Calculated properties

Crystal  Symmetry  Case  Functional  Remark  Result
gaseous CF2OCFCF2  -  -  ωB97M-V//ωB97X-D3(BJ)  not checked against measurements  adiabatic ionisation energy 7.91 eV
IGZO  P2/m  technetium-for-gallium substitution, cations ordered, energetically most favourable configuration at each charge  DD-r2SCAN  not checked against measurements  defect relaxation volume in charge state +2 at EF = E_VBM 9.6 Å^3; ΔV_rel (q = +2, EF = EC) 17.0 Å^3
•Ge≡Ge3 defect near the GeO2/Ge(001) interface in model 2  -  0.0 Å into the Ge from interface 2  hybrid DFT (HSE06)  one site in one model; this method failed its lab check on Si and SiC  ε(0/-1) − E_VBM, Ge 0.02 eV
CH3CH2CH2C adsorbed on Ni(111)  -  -  rev-vdW-DF2  this method missed its lab check  formation energy referenced to gas-phase CH4 and H2 2.34 eV
non-crystalline Si3N4 with 4.3 surface NH2 and 4.3 surface NH per square nanometer  -  reaction N-H* + Hf(OtBu)4 → N-Hf(OtBu)3* + tBuOH (Hf(OtBu)4 = tetrakis(tert-butoxo)hafnium) at a full inhibitor layer of acetic acid (bound by AcOH + NH2* → C2H3O2* + NH3; 4.3 per nm²), less one molecule per cell,, 1.16 nm² cell, gas at 10 Pa  transition-state theory on HSE06-D3(BJ)//r2SCAN+rVV10  not checked against measurements; crowded by its periodic images; its edge-sharing tetrahedra may be unusually reactive; one patch of a glass that a learned potential made; the slab has a lower form; with estimated vibrations  Arrhenius parameter Ea for the rate constant from the adsorbed state at 250 °C 2.37 eV; log10 of the rate constant from the adsorbed state in s⁻¹ at 250 °C -9.8
the reaction Ru(chd)(CO)3* → Ru(cyclo[CH2CHCHCHCHCH])(CO)3* + H* on Ru(0001) precovered with 7.5 H per nm²  -  1.59 nm² cell, chd: 1,3-cyclohexadiene  optB88-vdW//rev-vdW-DF2  the same calculation in rev-vdW-DF2 missed its lab check on clean surfaces' barriers  forward activation barrier from the adsorbed reactant 0.66 eV; ETS − E(gas-phase reactant) -2.58 eV; transition-state destabilization relative to the clean surface, both energies referenced to the gas (positive = less stable) 0.28 eV
SrAg2Ge2  I4/mmm  -  DFT (r2SCAN)  not checked against measurements  product of bulk resistivity and electron mean free path for current along a, with constant mean free path 18.8 ×10⁻¹⁶ Ω m²; resistivity–mean free path product for transport along c, constant-λ approximation 12.2 ×10⁻¹⁶ Ω m²; direction-averaged ρ₀λ product (constant mean free path approximation) 15.9 ×10⁻¹⁶ Ω m²
Pca2_1 HfO2 (100) slab in vacuum (6 cation layers)  -  polar axis c, 1×2 cell, bare, doped with 1 La for Hf and 1 interstitial H per 51 Å² cell, dopants in the middle layers  LDA on r2SCAN+rVV10 geometries  not checked against measurements; the doped film is only metastable  ΔE_sol (host + hexagonal La2O3 + H2O → doped host + monoclinic HfO2) 0.297 eV per La; unsigned change in vacuum-level step relative to the undoped film 0.13 eV
bare W(110)  -  pentakis(dimethylamido)tantalum adsorbed on a full inhibitor layer of butanethiol (bound by BuSH → C4H9* + S* + ½ H2; 2.7 per nm²), less one molecule per cell,, 1.48 nm² cell  r2SCAN+rVV10  not checked against measurements; the inhibitors move aside, over an unknown barrier  energy of molecular adsorption, with negative values meaning bound -1.23 eV
Ir(111) slab with a p(2×2) array of O adatoms in threefold fcc positions (¼ monolayer)  -  Si atom (in SiH; bonded to H, and to O and 3 Ir of the surface; one of 2 alike) of reacted Si2H6 (split into HOSi (with O from the slab, on Ir), 4 × H (on Ir) and SiH (on Ir and O)), coverage 0.98 per nm²  RPBE ΔSCF on r2SCAN+rVV10 geometries  not checked against measurements; other products may be lower  ΔBE(Si 2p3/2) vs. Si bonded to 3 H and Si in Si2H6(g) after adding Φ of the adsorbate-free surface -0.52 eV
Ti segregated to the coincidence interface between Mo(110) and Si-terminated 3C-SiC(111)  -  one solute atom per 0.84 nm², matched at 6:5 surface cells, rotated by 19.5°, SiC strained by 2.3% and 0.2%  RPBE  not checked against measurements; an idealized interface, with no sites tried inside the SiC  min E_seg vs. substitutional solute in bulk Mo (E_seg < 0: segregation favored) -0.15 eV
AlAs  F-43m  slip by 1/2[1-10] on (111), in the shuffle set  LDA on r2SCAN geometries  not checked against measurements  unstable stacking fault energy γ_usf with in-plane relaxation also allowed 946 mJ/m²
C2F4 adsorbed on α-cristobalite SiO2(101) with 4.9 single silanols per nm²  -  coverage 0.61 per nm², reacted: C2HOF4 (with OH from the surface, on Si)  r2SCAN+rVV10  this method missed its lab check; other products may be lower  reactive adsorption energy from the gas (negative if exothermic) -0.84 eV
baddeleyite-type hafnium dioxide  -  C–N complex (C_O–N_O), charge +1, at a 3-fold site of O, C1 symmetry, local vibrational mode: the only one, mainly a stretch of N-C  PBEsol at r2SCAN's lattice  its lab check passed, but had no case like this  harmonic vibrational frequency 1460 cm^-1
H-terminated Si(001)-(2×1)  -  reaction H(g) + H* → H2(g) (abstraction by a radical) at a surface Ge atom next to Ge, 2.36 nm² cell  RPBE//r2SCAN+rVV10  not checked against measurements  energy of the separated products relative to the separated reactants -1.56 eV; reaction energy from separated reactants to adsorbed products, before desorption -1.56 eV; E_des (product) 0.00 eV
bare Si(100), with buckled dimers (p(2×2))  -  O atom (bonded to C) of intact adsorbed CO2, coverage 0.85 per nm²  r2SCAN ΔSCF on r2SCAN+rVV10 geometries  not checked against measurements  O 1s initial-state shift vs. C-bound O in CO2(g) -1.97 eV
clean GaAs(110) slab  -  Cl atom (bonded to Ga of the surface) of reacted HCl (split into Cl (on Ga) and H (on As)), coverage 0.74 per nm²  HSE06 ΔSCF on r2SCAN+rVV10 geometries  its lab check passed, but had no case like this; other products may be lower  Cl 2p3/2 BE (vs. E_vac of the adsorbate-free surface, one-point calibration to experiment) 202.59 eV
otherwise H-covered 4H-SiC(0001) with bilayer steps  -  reaction SiH2Cl* + H* → SiH2* + HCl(g) (elimination from an adsorbed fragment; the group's Cl leaves with the other site's H) at an atom of a step's edge and the lower terrace's nearest (C-SiH2Cl and Si-H), 2.62 nm² cell  RPBE//r2SCAN+rVV10  not checked against measurements; the reference surface relaxed to a lower form  activation energy Ea 2.34 eV; reverse barrier from the adsorbed products 1.28 eV
amorphous In-Zn oxide (In:Zn = 2:1)  -  O atom (bonded to 2 In and 2 Zn; 3.15 Å from the defect) at interstitial H (charge +1; as a hydroxyl; nearest metals Zn at 2.3 Å, In at 2.6 Å, In at 2.7 Å, In at 2.8 Å and In at 2.8 Å)  HSE06 on r2SCAN geometries  such values missed their lab check; a learned potential made the glass  ¹⁷O quadrupolar coupling constant C_Q 1.56 MHz
monoclinic HfO2(001) on amorphous SiO2  -  O atom (bonded to 1 Si at 1.65 Å and 2 Hf at 2.11 to 2.44 Å; 1.5 Å from the defect's centre; 0.3 Å into the monoclinic HfO2 from the interface) at an O vacancy (charge +2; 1.8 Å into the monoclinic HfO2 from the interface) in a stack  hybrid DFT (HSE06)  one small model of the interface; atoms move off their sites  q_O (IAO, ground state) -0.88 e
CrB-type nickel monoboride  -  r2SCAN structure, axes a < c < b  LAK + Boltzmann transport with a constant relaxation time  the same calculation in r2SCAN missed its lab check on Hall coefficients for a constant mean free path  low-field Hall coefficient R0 for H ∥ a at T = 295 K 0.476 ×10⁻¹⁰ m³/C; low-field ordinary Hall constant at 295 K for a field applied along the b direction (positive if hole-like) 3.22 ×10⁻¹⁰ m³/C; ordinary weak-field Hall coefficient at 295 K with the field along the c axis (negative for electron-like carriers) 1.59 ×10⁻¹⁰ m³/C; ordinary Hall effect (OHE) coefficient averaged over orientations at 295 K (weak field, negative for electrons) 1.76 ×10⁻¹⁰ m³/C
CH2NH adsorbed on the (110) facet of Mo5Si3 with Si as the terminating layer  -  -  r2SCAN+rVV10//rev-vdW-DF2  the same calculation in rev-vdW-DF2 missed its lab check  adsorption energy E_ads (negative = bound) -2.44 eV; formation energy (gas-phase references: CH4, NH3, H2) 0.25 eV
YIrGe  Pnma, #62  r2SCAN structure, axes b < a < c  r2SCAN + Boltzmann transport with a constant relaxation time  this method missed its lab check on Hall coefficients for a constant mean free path; the mean Hall coefficient's sign depends on the scattering that is assumed  low-field Hall coefficient R0 for H ∥ a at T = 295 K 5.52 ×10⁻¹⁰ m³/C; low-field ordinary Hall constant at 295 K for a field applied along the b direction (positive if hole-like) 1.94 ×10⁻¹⁰ m³/C; ordinary weak-field Hall coefficient at 295 K with the field along the c axis (negative for electron-like carriers) -3.54 ×10⁻¹⁰ m³/C; ordinary Hall effect (OHE) coefficient averaged over orientations at 295 K (weak field, negative for electrons) 1.31 ×10⁻¹⁰ m³/C
antipolar orthorhombic Pbca HfO2 with 6.25% uncompensated O vacancies on the O sites  -  stress-free, Hf32O60 cell  r2SCAN+rVV10  -  cell volume per cation 32.59 Å^3